Calculated properties

Te11Se(001) (C2, monoclinic), 17.7 Å thin film / GGA-PBEsol / avg. NN distance r_NN 2.865 angstrom / film thickness measured between the outermost atomic centers 15.82 angstrom / minimum atomic pair distance r_min 2.650 angstrom
FeCoNi (P3m1), (11-20) surface, 6.1 Å film / GGA-PBEsol / avg. NN distance r_NN 2.366 angstrom / film thickness measured between the outermost atomic centers 4.931 angstrom / minimum atomic pair distance r_min 2.310 angstrom
4H hexagonal silver(10-10), 5.1 Å thin film / GGA-PBE / avg. NN distance r_NN 2.865 angstrom / film thickness measured between the outermost atomic centers 3.534 angstrom / minimum atomic pair distance r_min 2.856 angstrom
LaYTe6 (Amm2, orthorhombic), 2D form, 2L / PBE+D3(BJ) / avg. NN distance r_NN 3.125 angstrom / z_max − z_min of the atomic positions 22.10 angstrom / mean interlayer distance 12.84 angstrom
villiaumite (sodium fluoride), (001) surface plane, 11.4 Å thin film / r²SCAN / avg. NN distance r_NN 2.283 angstrom / film thickness measured between the outermost atomic centers 9.168 angstrom / minimum atomic pair distance r_min 2.278 angstrom
SnGeSTe(11-20) (R3m, rhombohedral), 8.3 Å thin film / GGA-PBEsol / avg. NN distance r_NN 2.576 angstrom / film thickness measured between the outermost atomic centers 6.353 angstrom / minimum atomic pair distance r_min 2.443 angstrom
LiAgF2(100) (Pmn2_1, orthorhombic), 6.3 Å thin film / GGA-PBE / avg. NN distance r_NN 1.915 angstrom / film thickness measured between the outermost atomic centers 5.113 angstrom / minimum atomic pair distance r_min 1.793 angstrom
SnPb2S3 (Immm), (001) surface, 12.4 Å film / GGA-PBEsol / avg. NN distance r_NN 2.723 angstrom / film thickness measured between the outermost atomic centers 10.44 angstrom / minimum atomic pair distance r_min 2.676 angstrom
Al2CTe(11-20) (R3m, rhombohedral), 7.3 Å thin film / GGA-PBE / avg. NN distance r_NN 2.101 angstrom / film thickness measured between the outermost atomic centers 6.631 angstrom / minimum atomic pair distance r_min 1.867 angstrom
B1 indium nitride(001), 9.4 Å thin film / GGA-PBE / avg. NN distance r_NN 2.327 angstrom / film thickness measured between the outermost atomic centers 7.014 angstrom / minimum atomic pair distance r_min 2.325 angstrom
FeB-type hafnium monosilicide(001), 5.2 Å thin film / GGA-PBE / avg. NN distance r_NN 2.559 angstrom / film thickness measured between the outermost atomic centers 4.249 angstrom / minimum atomic pair distance r_min 2.416 angstrom
Zr2Ti2VN5 (Immm), (010) surface, 4.4 Å film / GGA-PBE (remark: not the ground state) / avg. NN distance r_NN 2.109 angstrom / film thickness measured between the outermost atomic centers 2.975 angstrom / minimum atomic pair distance r_min 2.051 angstrom
ordered GeSe0.5Te0.5 (P2_1/m, monoclinic), 2D form, number of layers: 1 / rev-vdW-DF2 / avg. NN distance r_NN 2.649 angstrom / z_max − z_min of the atomic positions 8.798 angstrom / unit-cell parameter a 4.076 angstrom / lattice constant b 4.298 angstrom
K2CdZnBi2 (P-6m2), (11-20) surface, 9.6 Å film / GGA-PBEsol / avg. NN distance r_NN 2.940 angstrom / film thickness measured between the outermost atomic centers 8.152 angstrom / minimum atomic pair distance r_min 2.571 angstrom
Te (tellurium), (100) slab, ~11 Å thick, outermost Te replaced by S / GGA-PBEsol / avg. NN distance r_NN 2.701 angstrom / z_max − z_min of the atomic positions 7.429 angstrom / nearest-neighbor distance between a substituted site and the rest of the film 2.590 angstrom
Pt2SiGe (Pmc21), (010) surface, 12.2 Å film / GGA-PBE / avg. NN distance r_NN 2.423 angstrom / film thickness measured between the outermost atomic centers 10.73 angstrom / minimum atomic pair distance r_min 2.344 angstrom
MgO (magnesium oxide), (110) surface plane, 6.0 Å thin film / GGA-PBE / avg. NN distance r_NN 2.009 angstrom / film thickness measured between the outermost atomic centers 4.416 angstrom / minimum atomic pair distance r_min 2.002 angstrom
Ta2PdS6 (C2/m, monoclinic), 2D form, number of layers: 1 / PBE+D3(BJ) / avg. NN distance r_NN 2.409 angstrom / z_max − z_min of the atomic positions 3.684 angstrom / unit-cell parameter a 3.250 angstrom / lattice constant b 18.13 angstrom
LiAg2Cd(110) (Fm-3m, cubic), 9.4 Å thin film / GGA-PBE / avg. NN distance r_NN 2.811 angstrom / film thickness measured between the outermost atomic centers 7.872 angstrom / minimum atomic pair distance r_min 2.790 angstrom
ordered Sc0.5Ga0.5N(100) (Pmn2_1, orthorhombic), 6.7 Å thin film / GGA-PBEsol / avg. NN distance r_NN 1.922 angstrom / film thickness measured between the outermost atomic centers 5.219 angstrom / minimum atomic pair distance r_min 1.858 angstrom
IrPtGe2 (Pmc21), (010) surface, 6.3 Å film / GGA-PBE / avg. NN distance r_NN 2.440 angstrom / film thickness measured between the outermost atomic centers 4.751 angstrom / minimum atomic pair distance r_min 2.430 angstrom
Al3PSb2(100) (Imm2, orthorhombic), 6.3 Å thin film / GGA-PBEsol / avg. NN distance r_NN 2.459 angstrom / film thickness measured between the outermost atomic centers 4.834 angstrom / minimum atomic pair distance r_min 2.325 angstrom
Cd2HgS2Te(11-20) (P3m1, trigonal), 4.3 Å thin film / r²SCAN / avg. NN distance r_NN 2.524 angstrom / film thickness measured between the outermost atomic centers 3.159 angstrom / minimum atomic pair distance r_min 2.465 angstrom
NbPt2(010) (Immm, orthorhombic), 4.0 Å thin film / GGA-PBE / avg. NN distance r_NN 2.656 angstrom / film thickness measured between the outermost atomic centers 2.801 angstrom / minimum atomic pair distance r_min 2.656 angstrom
half-Heusler NiMnSb (F-43m), (110) surface, 10.4 Å film / GGA-PBE / avg. NN distance r_NN 2.507 angstrom / film thickness measured between the outermost atomic centers 8.586 angstrom / minimum atomic pair distance r_min 2.402 angstrom
LiGaTe2 (lithium gallium telluride) (R3m, rhombohedral), (11-20) surface plane, 8.7 Å thin film / GGA-PBEsol / avg. NN distance r_NN 2.573 angstrom / film thickness measured between the outermost atomic centers 7.850 angstrom / minimum atomic pair distance r_min 2.465 angstrom
ZrSeTe (P3m1), sheet, 3 layers / PBE+D3(BJ) / avg. NN distance r_NN 2.752 angstrom / z_max − z_min of the atomic positions 16.14 angstrom / mean interlayer distance 6.356 angstrom
CuSn4(110) (Ccce, orthorhombic), 8.3 Å thin film / GGA-PBEsol / avg. NN distance r_NN 2.654 angstrom / film thickness measured between the outermost atomic centers 7.114 angstrom / minimum atomic pair distance r_min 2.629 angstrom
α-Sr2CrO4(001), 12.5 Å thin film / GGA-PBEsol / avg. NN distance r_NN 2.086 angstrom / film thickness measured between the outermost atomic centers 10.17 angstrom / minimum atomic pair distance r_min 1.876 angstrom
C14 SrMg2(10-10) (P6_3/mmc, hexagonal), 16.7 Å thin film / GGA-PBEsol / avg. NN distance r_NN 3.315 angstrom / film thickness measured between the outermost atomic centers 14.87 angstrom / minimum atomic pair distance r_min 3.124 angstrom
ordered Hf0.5Ti0.5O2(010) (P2_1/m, monoclinic), 3.8 Å thin film / GGA-PBEsol / avg. NN distance r_NN 1.855 angstrom / film thickness measured between the outermost atomic centers 2.484 angstrom / minimum atomic pair distance r_min 1.803 angstrom
Bi2O2Se (bismuth oxyselenide) (I4/mmm, tetragonal), (101) surface plane, 7.4 Å thin film / GGA-PBEsol / avg. NN distance r_NN 2.320 angstrom / film thickness measured between the outermost atomic centers 5.803 angstrom / minimum atomic pair distance r_min 2.160 angstrom